{"compound": "Ta(CH3NCH2)(N(CH3)2)4 adsorbed on N-terminated ε-TaN(10-11)", "method": "rev-vdW-DF2", "remark": "some starts fell apart, so it may be short-lived", "sum of net atomic Bader charges over the adsorbate [e]": -0.55, "work function change upon adsorption at one adsorbate per 1.96 nm² [eV]": -1.00, "upper end of the adsorbate's harmonic vibrational spectrum [cm^-1]": 3086}
{"compound": "Cl_O defect in melt-quenched amorphous InGaZnO4 (quench rate: 3 K/ps)", "system": "mean over sites, Fermi level at the conduction band minimum, against ½Cl2 and ½O2", "method": "DD-PBE0", "remark": "a learned potential made the glass; not checked against measurements; some of its traps are shallow in r2SCAN, and may ionise in a larger cell", "formation energy in charge state -1 [eV]": 3.05}
{"compound": "Cu(111) at a terrace loading of 1.1 I/nm²", "system": "etch step *CuI + *I → CuI2(g) (the Cu is an adatom, and takes I from the terrace), 0.88 nm^2 surface supercell", "method": "r2SCAN+rVV10", "ZPE correction to the activation energy [eV]": -0.01}
{"compound": "4H-SiC", "space_group": "P63mc", "system": "W substituting for Si, polytype 4H, quasicubic silicon site, charge-neutral with 2 unpaired electrons, averaged over crystal directions", "method": "HSE06 (partly with r2SCAN force constants) + T-matrix and Boltzmann transport", "remark": "the same calculation in r2SCAN missed its lab check; leaves out scattering by the defect's spin or reorientation; from a small supercell, whose images affect the defect strongly", "300 K lattice thermal conductivity at a defect density of 1E17 cm-3 [W/m·K]": 463, "lattice thermal conductivity at 300 K for a defect concentration of 1 × 10¹⁸ cm⁻³ [W/m·K]": 422, "phonon thermal conductivity at 300 K and a defect density of 1 × 10¹⁹ cm⁻³ [W/m·K]": 313, "lattice thermal conductivity (LTC) with 1 × 10^20 defects/cm^3 at T = 300 K [W/m·K]": 140}
{"compound": "otherwise hydrogen-terminated Si(001) 2x1 surface", "system": "reaction PH3(g) → PH2* + H* (dissociative adsorption) at the two atoms of one dimer (bare Ge and bare Ge), periodic surface cell, 2.36 nm²", "method": "HSE06-D3(BJ)//r2SCAN+rVV10", "remark": "not checked against measurements", "precursor-state adsorption energy before reaction (negative = bound) [eV]": -1.10, "E(product) − E(separated reactants) [eV]": -1.92}
{"compound": "cubic BAs", "space_group": "F-43m", "system": "Sb substituting for B, q = +1, 1 unpaired spin, defect density 1e20 cm⁻³, without phonon-carrier scattering", "method": "PBEsol (partly with r2SCAN force constants) + T-matrix and Boltzmann transport", "remark": "the same calculation in r2SCAN missed its lab check on dopants that give free carriers; leaves out scattering by the defect's spin or reorientation; from a small supercell, whose images affect the defect strongly", "defect contribution to the mean phonon scattering rate at 1.5 THz [ns⁻¹]": 20, "defect contribution to the mean phonon scattering rate at 2 THz [ns⁻¹]": 330, "defect contribution to the mean phonon scattering rate at 3 THz [ns⁻¹]": 32, "defect contribution to the mean phonon scattering rate at 4 THz [ns⁻¹]": 73, "defect contribution to the mean phonon scattering rate at 6 THz [ns⁻¹]": 60, "defect contribution to the mean phonon scattering rate at 8 THz [ns⁻¹]": 67}
{"compound": "amorphous oxide with a metal composition of In:Ga:Zn = 1:1:4", "system": "Ga atom (bonded to 4 O; 3.77 Å from the defect) at interstitial H (charge +1; as a hydroxyl; nearest metals Zn at 2.5 Å, Zn at 2.5 Å, In at 2.6 Å, Zn at 2.7 Å and In at 2.7 Å)", "method": "r2SCAN meta-GGA", "remark": "such values missed their lab check; a learned potential made the glass; includes a lasting rearrangement of the glass", "C_Q(⁷¹Ga) [MHz]": 15.8, "electric field gradient asymmetry parameter": 0.87}
{"compound": "NH2-functionalized α-cristobalite SiO2(101) (4.9 groups/nm²)", "system": "Cl atom (in Cl3Hf; bonded to Hf; one of 3 alike) of the adsorbed product of the step N-H* + HfCl4 → N-HfCl3* + HCl, surface concentration Γ = 0.61 nm⁻²", "method": "r2SCAN+rVV10", "remark": "one of several forms of this termination; the surface is metastable, as it has a lower form; the product may have lower forms", "Cl-Hf bond distance [Å]": 2.41, "z coordinate relative to the highest non-hydrogen atom of the slab without adsorbate [Å]": 2.4}
{"compound": "gas-phase reaction e + AlH2(CF3) → AlH(CF3) + H⁺ + 2e", "method": "r2SCAN-D4//ωB97X-D3(BJ)", "remark": "not checked against measurements", "Eth (thermochemical, 0 K) [eV]": 17.01}
{"compound": "bond scission of adsorbed SiH2Cl that gives SiHCl* and H* on molybdenum (321)", "method": "rev-vdW-DF2", "remark": "this method missed its lab check", "Ea from the adsorbed reactant [eV]": 0.11}
{"compound": "β-Si3N4(0001) with a mixed termination of 6.0 OH nm⁻² and 6.0 NH nm⁻²", "system": "etch step (*N)2(*NH)Si(OH) + HF(g) → (*N)2SiF(OH)···*NH2 (HF adding across the Si-N back bond (to *NH)), supercell cross-section 1.50 nm²", "method": "RPBE//r2SCAN+rVV10", "remark": "not checked against measurements; the surface is metastable, as it has a lower form", "adsorption energy of the pre-reaction complex (negative if exothermic) [eV]": -0.27, "energy change on forming the product from the separated reactants [eV]": 0.96}
{"compound": "regular indium-oxygen bond near the interface of amorphous Al2O3 on amorphous InGaZnO4", "system": "2.0 Å into the amorphous InGaZnO4 from interface 1, total charge 0, reaction: In-O + NH3 → In-NH2 + H-O", "method": "r2SCAN meta-GGA", "remark": "one path at one site in one model; the bonds that change differ from those named; an end point may not be fully relaxed; not checked against measurements", "IS energy referenced to the separated reactants, neutral site and gas-phase NH3 [eV]": 0.00}
{"compound": "gas-phase DEA reaction NbO2(OH) + e⁻ → NbO(OH)⁻ + O", "method": "B2GP-PLYP-D3(BJ)//ωB97X-D3(BJ)", "remark": "not checked against measurements; a ground state's spin is unsure", "Eth (thermochemical, 0 K) [eV]": 5.94}
{"compound": "reaction MnCl(CO)2(g) + e⁻ → Mn(CO)2(g) + Cl⁻(g)", "method": "ωB97M-V//ωB97X-D3(BJ)", "remark": "not checked against measurements", "Eth (thermochemical, 0 K) [eV]": 0.93}
{"compound": "wurtzite-structure Al0.67Sc0.33N with 16.7% of its cation sites occupied by B", "system": "(0001) film, +2% biaxial strain, one Al24Sc16B8N48 SQS", "method": "DFT (PBEsol)", "remark": "not checked against measurements", "ε11^S (static, ⊥ c)": 11.96, "ε∥(0) for E ∥ c at fixed strain": 20.28}
{"compound": "[MoF7]⁻ in aqueous solution", "system": "capped octahedral, singlet", "method": "B3LYP-D4/C-PCM with no outer waters", "vibrational zero-point energy [kJ mol⁻¹]": 41.9, "harmonic wavenumber of the symmetric Mo–ligand stretch [cm^-1]": 661, "coordination number of molybdenum": 7}
{"compound": "wurtzite-structure ZnO with 50% of its cation sites occupied by Mg", "system": "Zn24Mg24O48 SQS (one configuration), (0001) film strained biaxially by +1%, homogeneous +P to -P or reverse switching through the layered hexagonal structure", "method": "DFT-LDA", "remark": "the same calculation in r2SCAN+rVV10 missed its lab check; real films switch at far lower fields", "intrinsic Ec from the steepest slope of the path (forward) [MV/cm]": 16.8, "intrinsic switching field from the maximum slope of the energy path, backward [MV/cm]": 16.8}
{"compound": "amorphous oxide with a metal composition of In:Ga:Zn = 2:2:1", "system": "O atom (bonded to 2 In, 1 Ga and 1 Zn at 1.92 to 2.27 Å), undefected host, quenched structure no. 7", "method": "LAK on r2SCAN geometries", "remark": "such values missed their lab check; a learned potential made the glass", "¹⁷O QCC (C_Q) [MHz]": 1.88}
{"compound": "process W(O)2(OH)(OW(O)2(OH)) + H2O → W(O)2(OH)2 + W(O)2(OH)2 under aqueous conditions", "system": "1 molar in pure water, molecules treated as undissociated, explicit solvent omitted", "method": "ωB97M-V/SMD//B3LYP-D4", "remark": "checked against only a few measurements", "Gibbs free energy of reaction at 25 °C [kJ mol⁻¹]": 1.2, "electronic reaction energy [kJ mol⁻¹]": 19.2}
{"compound": "polar orthorhombic Hf0.5Zr0.5O2 (space group 29) with a cation-site Ti fraction of 6.25%", "system": "on a (001) polar-phase template at 0% epitaxial strain, in its own energetically favored orientation, one Hf15Zr15Ti2O64 quasirandom configuration", "method": "r2SCAN meta-GGA", "remark": "not checked against measurements", "calculated VBM–CBM gap (counting any defect levels) [eV]": 3.40}
{"compound": "gas-phase ion-pair formation e⁻ + MoOCl(NMe2) → MoO(NMe2)⁺ + Cl⁻ + e⁻", "method": "r2SCAN-D4//ωB97X-D3(BJ)", "remark": "not checked against measurements; a ground state's spin is unsure", "Eth (thermochemical, 0 K) [eV]": 8.16}
{"compound": "pre-reaction complex of the gas-phase ligand exchange MoBr4 + AlH(CH3)2 → MoHBr3 + Al(CH3)2Br", "system": "spin triplet", "method": "ωB97X-D3(BJ)", "S − S(separated reactants) at 298 K and 1 bar [J/(mol K)]": -179.6, "molybdenum–aluminum interatomic distance for the additional bond joining the reactants [Å]": 2.99, "Mo-Al Mayer bond order (extra bond between the reactants)": 0.13, "molybdenum–carbon interatomic distance for the additional bond joining the reactants [Å]": 2.43, "Mo-C Mayer bond order (extra bond between the reactants)": 0.49, "total Hirshfeld charge of the reactant 1 fragment [e]": 0.10}
{"compound": "hexagonal Ir3HfB4", "space_group": "P63/m", "system": "crystal structure from r2SCAN", "method": "r2SCAN meta-GGA", "Fermi velocity averaged over the Fermi surface [×10⁵ m/s]": 3.80}
{"compound": "monoclinic CoSb2", "space_group": "P21/c", "system": "r2SCAN structure, axes b < a < c", "method": "PBEsol + Boltzmann transport with a constant relaxation time", "remark": "the same calculation in r2SCAN missed its lab check on Hall coefficients for a constant mean free path; a component's sign depends on the scattering that is assumed", "295 K ordinary Hall coeff. (low field, avg. over directions, − for electrons, + for holes) [×10⁻¹⁰ m³/C]": 86.0}
{"compound": "C-segregated Ru(0001)/wz-AlN(000-1) coincidence interface, N-terminated", "system": "one solute per 0.76 nm² of interface, lattice-matched at 4:3 surface cells with a 30° twist, mismatch strain of 0.5% and 0.5% taken up by AlN", "method": "DFT (PBEsol)", "remark": "the same calculation in r2SCAN missed its lab check; an idealized interface, with no sites tried inside the AlN", "Rice-Wang embrittlement energy per solute atom, signed negative for embrittlers and positive for cohesion enhancers, solute ending up on the Ru fracture surface [eV]": -1.00}
{"compound": "CHCHCHCHCHCH on Ni(111)", "method": "rev-vdW-DF2", "sum of net atomic Bader charges over the adsorbate [e]": -0.81, "work function change upon adsorption at one adsorbate per 0.85 nm² [eV]": -1.14, "upper end of the adsorbate's harmonic vibrational spectrum [cm^-1]": 3018}
{"compound": "non-crystalline Ga-Zn oxide of metal composition Ga:Zn = 5:1", "system": "Ga atom (bonded to 4 O; 3.60 Å from the defect) at interstitial H (charge -1; as H on metal; nearest metals Ga at 1.6 Å, Ga at 2.5 Å, Ga at 2.8 Å, Ga at 3.0 Å and Ga at 3.3 Å)", "method": "r2SCAN meta-GGA", "remark": "not checked against measurements; a learned potential made the glass; usually not the lowest form at this charge; without the cell's charged background, about 0.2 eV higher per unit of positive charge; with the core hole its sign may differ", "Ga 1s BE shift (initial state only) vs. mean Ga BE of the defect-free film [eV]": -0.24, "initial-state Ga 1s core-level binding energy shift relative to the same atom in the defect-free structure [eV]": 0.03}
{"compound": "bare monoclinic HfO2(-111)", "system": "surface O atom (bonded to 2 Hf, and to Hf of the adsorbate; level with the adsorbate-free surface's top heavy atom) beside intact adsorbed HfCl4, coverage 0.76 per nm²", "method": "r2SCAN on r2SCAN+rVV10 geometries", "remark": "partly dissociated, with a bond stretched by over 18%", "ground-state partial charge on O from Bader analysis [e]": -1.28, "QTAIM charge of O in the presence of the core hole, including the hole's charge [e]": -0.78}
{"compound": "the gas-phase dissociative electron attachment e⁻ + Y(SiH3)3 → Y(SiH3)2⁻ + SiH3", "method": "CCSD(T)//ωB97X-D3(BJ)", "remark": "not checked against measurements", "Eth (thermochemical, 0 K) [eV]": 0.80}
{"compound": "face-centered cubic Rh", "system": "Si–vacancy pair moving on the Rh sublattice, path: the lowest for long-range travel", "method": "DFT (PBEsol)", "remark": "this method missed its lab check", "migration volume ΔVm = ∂Em/∂P [Å^3]": 2.4, "dE_m/dε for in-plane biaxial strain, (111) plane (ε > 0 in tension, min. over orientations) [meV/%]": -85, "maximum ∂Em/∂ε_biax over orientations, (111) plane, tensile strain positive [meV/%]": -1, "(∂Em/∂ε)_min over orientations, uniaxial stress along [100], tension positive [meV/%]": -90, "maximum strain derivative of the migration barrier over orientations, uniaxial stress along [100] (tensile strain positive) [meV/%]": 19}
{"compound": "surface product of Ru(tmm)(CO)3 + O-H* → O-Ru(CO)3(tmm·H)* on a-Al2O3 with 7.2 OH sites per square nanometer", "system": "H2 adsorbed, simulation cell cross-section 1.11 nm²", "method": "HSE06-D3(BJ)//r2SCAN+rVV10", "remark": "not checked against measurements; one patch of a glass that a learned potential made; the precursor's own reaction is doubtful; the slab has a lower form", "molecular adsorption energy, E(surface + molecule) − E(surface) − E(molecule) [eV]": -0.14}
{"compound": "N dopant at the O site of amorphous Ga-Zn-O with cation ratio Ga:Zn = 2:1", "system": "at an O site with original Ga–O bonds of 1.85 and 2.03 Å and Zn–O bonds of 2.12 and 2.15 Å, EF at the CBM, referenced to ½N2 and ½O2", "method": "r2SCAN meta-GGA", "remark": "a learned potential made the glass; not checked against measurements, and a related check on crystals missed; a single hole may be bound too weakly; one site in one model", "formation energy in charge state 0 [eV]": 4.61}